{"compound": "CuIn2S3I", "space_group": "P1", "method": "HSE06", "volume [Å³ per atom]": 27}
{"compound": "La2PdCu5", "space_group": "Cmcm", "method": "r2SCAN", "shear modulus [GPa]": 21, "Young's modulus [GPa]": 59}